First-principles data

Calculations on an O atom (neighbours In at 2.11 Å (which has 5 O), In at 2.15 Å (6 O), In at 2.23 Å (4 O), In at 2.38 Å (6 O); 1.89 Å from the defect) at an O vacancy (charge 0; the missing O was bonded to 3 In; nearest metals In at 2.1 Å, In at 2.2 Å, In at 2.8 Å, In at 3.6 Å and In at 3.6 Å) in amorphous mixed oxide of indium, gallium and zinc in the atomic proportions 10:1:1 (broadened by 1 eV, energy scale aligned to the experimental peak of ZnO) with LAK with a full core hole on r2SCAN geometries (remark: not checked against measurements; a learned potential made the glass; it may ionize in a larger cell; includes a lasting rearrangement of the glass) yield a maximum cross-section σ_max of the 1st of 2 O K-edge absorption peaks of 0.90 Mb and an absolute height of the 2nd of 2 peaks in the oxygen K-edge absorption spectrum of 0.76 Mb.